{"compound": "the reaction CH2OH* → HCHO* + H* on Si-terminated tetragonal WSi2(112)", "method": "harmonic transition-state theory on optB88-vdW//rev-vdW-DF2", "remark": "the same calculation in rev-vdW-DF2 missed its lab check on barriers", "decadic logarithm of the forward rate coefficient in s⁻¹ at 200 °C": 5.2, "decadic logarithm of the forward rate coefficient in s⁻¹ at 300 °C": 6.4, "decadic logarithm of the forward rate coefficient in s⁻¹ at 400 °C": 7.2, "log10 of the reverse rate constant in s⁻¹ at 300 °C, per site at unit coverages": 0.0}
{"compound": "α-quartz SiO2", "space_group": "P3221", "system": "C on O's site next to Ge on Si's site, charge -1, spin 1/2, about C1 symmetry, nucleus: Si with 3 O at 1.63 to 1.65 Å and 1 C at 1.76 Å, 1.76 Å from the atom with the most spin", "method": "DD-PBE0 on HSE06 geometries", "remark": "the isotropic part lacks core polarization", "Fermi-contact hyperfine coupling a for silicon-29 [MHz]": 48.9, "axial spin-dipolar term b of the ²⁹Si A-tensor (A∥ = a_iso + 2b) [MHz]": -3.04}
{"compound": "O(2×1)/Mo(110) with threefold-hollow adsorption at θ_O = 0.5", "system": "surface Mo atom (bonded to H, O and 10 Mo, and to Br of the adsorbate; 1.1 Å below the adsorbate-free surface's top heavy atom) beside reacted HBr (split into Br (on Mo) and H (on Mo)), coverage 0.89 per nm²", "method": "r²SCAN on r²SCAN+rVV10 geometries", "remark": "other products may be lower", "net Bader charge of the molybdenum atom in the ground state [e]": 0.60, "QTAIM charge of Mo in the presence of the core hole, including the hole's charge [e]": 0.15}
{"compound": "N on O's site in amorphous In-Ga-Zn oxide (In:Ga:Zn = 2:1:2)", "system": "at an O site originally bonded to Zn at 1.88 Å, Ga at 2.07 Å, In at 2.16 Å, In at 2.34 Å", "method": "HSE06 (relaxed in HSE06)", "remark": "a learned potential made the glass; not checked against measurements, and a related check on crystals missed; one site in one model", "V_O filling energy per ½N2 (charge 0 vacant, -1 occupied, ε_F at the CBM, negative if energy is released) [eV]": 0.26, "V_O filling energy per ½N2 (charge +2 vacant, -1 occupied, ε_F at the CBM, negative if energy is released) [eV]": 0.85}
{"compound": "wurtzite GaN co-doped with Be (16.7% of cation sites) and Zr (16.7% of cation sites)", "system": "stress-free, one quasi-random Ga32Be8Zr8N48 cell", "method": "r2SCAN", "remark": "not checked against measurements", "open-circuit LA velocity along c, v_L^D [km s⁻¹]": 7.37}
{"compound": "the gas-phase dissociative electron attachment e⁻ + Si(NMe2) → Si + NMe2⁻", "method": "B2GP-PLYP-D3(BJ)//ωB97X-D3(BJ)", "remark": "not checked against measurements", "thermochemical threshold at 0 K [eV]": 3.47}
{"compound": "initially bare Si(100), with buckled dimers (p(2×2)), after adsorbing 3.4 F per nm²", "system": "removal of one surface atom as SiF(g), 1.18 nm² cell", "method": "r²SCAN+rVV10", "remark": "not checked against measurements; an upper bound", "energy required for removal at the least strongly held site found, any ligands being taken from the surface [eV]": 6.00}
{"compound": "W_Pt defect 1.0 Å beneath the Si-terminated (011) surface of PtSi", "system": "axes b < a < c", "method": "rev-vdW-DF2", "perpendicular height of tungsten measured from the outermost atoms of the clean surface [Å]": -0.74, "Δr(W) relative to the lattice site [Å]": 0.23, "W–Si nearest-neighbour distance [Å]": 2.43, "W–Pt nearest-neighbour distance [Å]": 2.92, "W Bader charge [e]": 0.21, "greatest distance moved by a host atom [Å]": 0.15}
{"compound": "RuAl", "space_group": "#221", "system": "Re incorporated on the Ru sublattice (Re_Ru)", "method": "RPBE + defect scattering theory", "remark": "not checked against measurements; spin-orbit coupling would change it; it's magnetic in only some functionals", "dρ_0/dc (c → 0) [μΩ cm per at.%]": 2.61}
{"compound": "GaN", "system": "K incorporated on the Ga sublattice (K_Ga), in its lowest form at each charge", "method": "DD-r²SCAN", "remark": "the spin is unsure; not checked against measurements", "relaxation volume ΔV_rel of the 0 charge state [Å^3]": 15.1, "formation energy sensitivity to equibiaxial tensile strain in the (001) plane for the defect with charge 0, ∂E_form/∂ε [meV/%]": -312, "strain derivative of the defect formation energy for uniaxial stress along [100] (tensile strain positive), charge state 0, minimum over defect orientations [meV/%]": -112, "dE_f/dε for uniaxial stress ∥ [100] (ε > 0 in tension, q = 0, max. over orientations) [meV/%]": -102}
{"compound": "solid Mo(C12H18)(CO)3 (C12H18 has SMILES Cc1c(C)c(C)c(C)c(C)c1C)", "system": "molecular crystal, space group Pbca, 8 formula units per primitive cell, hypothetical packing copied from the Cr analogue", "method": "PBE0-D4//rev-vdW-DF2", "remark": "the same calculation in rev-vdW-DF2 missed its lab check on differences between like compounds", "sublimation energy at 0 K without ZPE [kJ mol⁻¹]": 113.8, "Δ_subH at 298 K (approximated by static Δ_subE − 2RT) [kJ mol⁻¹]": 108.9, "D4 dispersion contribution to the static sublimation energy [kJ mol⁻¹]": 106.9}
{"compound": "a free-standing (101) film of 5 cation layers cut from tetragonal (P42/nmc) HfO2", "system": "indexed on a 3.6 × 3.6 × 5.2 Å cell, with 3 NH3 taken up on each face per 45 Å² cell", "method": "r²SCAN+rVV10", "remark": "not checked against measurements; it may have no barrier to the lower form; only metastable", "layer-resolved ECoN averaged over both slab faces, cation layer 1 from the surface": 6.5, "layer-resolved ECoN averaged over both slab faces, cation layer 2 from the surface": 6.6, "layer-resolved ECoN averaged over both slab faces, cation layer 3 from the surface": 6.5}
{"compound": "CH2NCH* → CH2NC* + H* on the N-terminated ε-TaN(10-11) surface", "method": "optB88-vdW//rev-vdW-DF2", "remark": "not checked against measurements", "surface reaction energy ΔE, each adsorbate in its own cell [eV]": 0.18}
{"compound": "wurtzite AlN", "space_group": "P63mc", "system": "Ta on Al's site, in its lowest form at each charge", "method": "HSE06", "remark": "not checked against measurements", "min eig(P_ij), elastic dipole tensor, q = +2, E_F − E_VBM = 0 (positive for expansion) [eV]": 3.7, "intermediate principal double-force moment of the defect (elastic dipole, positive = expansive), charge +2, Fermi level at the top of the valence band [eV]": 3.7, "elastic dipole tensor, max. principal value (q = +2, E_F at VBM, > 0 for expansion) [eV]": 16.4}
{"compound": "bare Ru(0001)", "system": "band of the rock of CH3 bonded to three Ru (the lower in wavenumber of 2 such; one mode per cell) at the reacting site before the step Me* + H* → CH4 (earlier: CH4 dissociates at a bond to H), 1.0 nm² cell", "method": "r²SCAN+rVV10", "remark": "such values missed their lab check in r2SCAN+rVV10", "harmonic vibrational frequency [cm-1]": 431, "harmonic frequency with H replaced by D [cm-1]": 311}
{"compound": "the reaction TiBr4* + SiH3* → TiBr3* + SiH3Br* on Si-terminated C49-TiSi2(021) (axes a < c < b)", "method": "harmonic transition-state theory on optB88-vdW//rev-vdW-DF2", "remark": "the same calculation in rev-vdW-DF2 missed its lab check on barriers; the surface itself rearranges; the barrier may be too low, as DFT didn't follow the whole path; DFT didn't follow the whole path", "log10 of the reverse rate constant in s⁻¹ at 300 °C, per site at unit coverages": 5.8}
{"compound": "the reaction Ir(acac)3(g) + 69/2 O3(g) → Ir(s) + 15 CO2(g) + 69/2 O2(g) + 21/2 H2O(g)", "system": "acac: acetylacetonate", "method": "ωB97M(2) with measured sublimation enthalpies", "remark": "the same calculation in ωB97M-V missed its lab check", "change in enthalpy on reaction, ΔH, at 298 K [eV]": -138.37}
{"compound": "reaction TiCpCl3(g) + 3 Al(CH3)3(g) + 9/2 H2(g) → TiAl(s) + AlCp(g) + AlCl3(g) + 9 CH4(g)", "method": "RPBE//rev-vdW-DF2", "remark": "this method missed its lab check, putting depositions too far uphill", "reaction energy from total electronic energies [eV]": -4.88, "Gibbs free energy of reaction at 200 °C and 1 bar partial pressure of each gas [eV]": -4.94, "Gibbs free energy of reaction at 300 °C and 1 bar partial pressure of each gas [eV]": -5.09, "Gibbs free energy of reaction at 400 °C and 1 bar partial pressure of each gas [eV]": -5.21}
{"compound": "α-Al2O3", "space_group": "#167", "system": "Pb incorporated on the Al sublattice (Pb_Al)", "method": "r²SCAN with HSE06 band edges", "remark": "this method missed its lab check", "maximum stable charge state [e]": 1, "lowest stable charge state [e]": -1}
{"compound": "beta-Si3N4 (0001) surface, 6.0 NH2/nm² + 6.0 NH/nm²", "system": "reaction Mo(CO)6 → Mo(CO)5* + CO (neutral ligand's displacement), 1.50 nm² cell", "method": "transition-state theory on r²SCAN+rVV10", "remark": "not checked against measurements", "log10 of the surface reaction rate constant in s⁻¹, starting from the adsorbed state, at 300 °C": 0.6, "log10 of the surface reaction rate constant in s⁻¹, starting from the adsorbed state, at 400 °C": 2.4}
{"compound": "Au", "space_group": "#225", "system": "Fe solute–vacancy exchange jump into a neighboring Au site, 2.92 Å jump with fractional vector 0, 0.5, 0.5", "method": "PBEsol + a wind-force scattering model", "remark": "the same calculation in r2SCAN missed its lab check; the functionals differ widely", "K (= Z*_w·ρ, j ∥ jump direction, negative along the electron flow) [μΩ cm]": -246}
{"compound": "the gas-phase ion-pair formation e⁻ + FeBr2(CO) → FeBr(CO)⁺ + Br⁻ + e⁻", "method": "B2GP-PLYP-D3(BJ)//ωB97X-D3(BJ)", "remark": "not checked against measurements", "thermochemical threshold at 0 K [eV]": 7.81}
{"compound": "H_ad on free-standing ML GaTe", "method": "rev-vdW-DF2", "remark": "the same atoms are lower as another defect; not checked against measurements", "E_form (neutral, from H2 gas) [eV]": 1.67}
{"compound": "amorphous InGaZnO4 (cooled at 270 K/ps)", "system": "Zn atom (bonded to 4 O at 1.90 to 2.01 Å) (the lower in coupling of 2 such), defect-free, quenched sample 5", "method": "HSE06 on r²SCAN geometries", "remark": "such values missed their lab check; a learned potential made the glass", "⁶⁷Zn C_Q [MHz]": -18.4}
{"compound": "hydroxylated monoclinic ZrO2(-111) with 4.5 bridging OH nm⁻²", "system": "reaction O-H* + MoCp2H2 → O-MoH(C5H5)2* + H2 (MoCp2H2 = bis(cyclopentadienyl)dihydridomolybdenum), 1.33 nm² cell", "method": "r²SCAN+rVV10", "H-H separation at the saddle point (bond formed in the reaction) [Å]": 0.78, "d_TS(Mo–O) of the bond formed in the reaction [Å]": 2.88, "O–H separation at the saddle point for the bond that breaks [Å]": 1.81, "Mo–H separation at the saddle point for the bond that breaks [Å]": 2.31, "lower bound on ν_imag of the transition state [cm-1]": 522}
{"compound": "entrance-channel complex for gas-phase formation of In(SiCl2F)F2 from InF3 and SiCl2 by insertion", "system": "singlet", "method": "PW6B95-D3(BJ)//ωB97X-D3(BJ)", "remark": "not checked against measurements", "H(298 K) − ΣH(free reactants, 298 K) [kJ mol⁻¹]": -160.3}
{"compound": "polar tetragonal (P4mm) BaTiO3(001) slab between the (001) faces of two short-circuited aluminum electrodes", "system": "16 cation planes thick, ending in TiO2 below and BaO above, fcc Al strained to fit the film, abrupt single-domain model, polarized away from the top interface, planes counted from the interface that the polarization points away from", "method": "r²SCAN+rVV10", "remark": "not checked against measurements; an electrode reconstructed", "DOS at the Fermi level in cation layer 1 [per eV per cation]": 0.020, "DOS at the Fermi level in cation layer 2 [per eV per cation]": 0.58, "DOS at the Fermi level in cation layer 3 [per eV per cation]": 0.0060, "DOS at the Fermi level in cation layer 4 [per eV per cation]": 0.40, "DOS at the Fermi level in cation layer 5 [per eV per cation]": 0.0046, "DOS at the Fermi level in cation layer 6 [per eV per cation]": 0.34}
{"compound": "F/TiN(100) at a coverage of 11.2 atoms/nm² on the initially bare surface", "system": "recoil ejection of F from the surface, kick along the outward normal to the F atom, which has 1 F-Ti bond to the surface and is outermost, 0.71 nm² cell at 0 K", "method": "r²SCAN molecular dynamics", "remark": "not checked against measurements", "residual outward E_k of escaped F (est., E_recoil = 6.43 eV) [eV]": 0.18, "residual outward E_k of escaped F (est., E_recoil = 8.104 eV) [eV]": 2.08}
{"compound": "Ga–N bond cleavage in GaCl2(H2O)-NH2 (a cluster model of GaN) by HBr in aqueous solution", "system": "3 further explicit waters, etchant at 1 mol/L, its parts already together, a path on which the metal first binds the new group", "method": "LC-ωPBE-D3(BJ)/SMD//B3LYP-D4", "remark": "this method missed its lab check; includes the metal's uptake of water; the metal may hold too few waters", "relative Gibbs energy of the pre-reactive complex (25 °C, separated reactants as zero) [kJ mol⁻¹]": -7.0, "ΔG‡(TS1) vs. separated reactants (Ga–Br formation, 25 °C) [kJ mol⁻¹]": 24.9, "relative Gibbs energy ΔG of the intermediate (bond uncleaved, incoming non-water group bound to the metal, 25 °C, separated reactants as zero) [kJ mol⁻¹]": -7.4, "G(TS2) − G(separated reactants) for Ga–N bond breaking with H transfer at 25 °C [kJ mol⁻¹]": 48.0, "Gibbs energy ΔG of the post-reactive complex relative to the reactants at infinite separation (25 °C) [kJ mol⁻¹]": -23.9}
{"compound": "ZrPd2", "space_group": "#139", "system": "r2SCAN structure", "method": "LAK", "remark": "the lattice has imaginary phonons at 295 K in one or more functionals", "average Fermi velocity [×10⁵ m/s]": 5.16}
{"compound": "V_O defect in the vicinity of the interface between HfO2/SiO2 and Si0.75Ge0.25(001) coherently strained to Si", "system": "2.2 Å into the amorphous SiO2 from interface 1, the upper (001) face of Si0.75Ge0.25 against SiO2, at a site bonded to 2 Si", "method": "r2SCAN", "remark": "one site in one model; not converged with the cell's size; the same calculation in HSE06 missed its lab check", "effective correlation energy U (negative for negative-U behavior), charge state +1 [eV]": 0.12}
{"compound": "[CrO2F2(H2O)] in aqueous solution", "system": "trigonal bipyramidal, singlet", "method": "ωB97M-V/SMD//B3LYP-D4 with 12 explicit outer waters", "summed IAO partial charge of the outer waters [e]": 0.05}